First-principles data

Crystal, Space group, Case, Functional, Remark, Net magnetic moment [μB/atom]
Ni3Cu, R-3m, "(11-20) surface, 3.7 Å film", DFT-HSE06, -, 0.68
NbVCrCo, "I4/mmm, #139", -, DFT (LDA), -, 0.00
CeAg₂In Heusler compound, -, -, MVS, -, 0.27
Rh4CoNi4, I4/mmm, "(100) surface, 7.6 Å film", DFT-PBEsol, doubtful, 0.74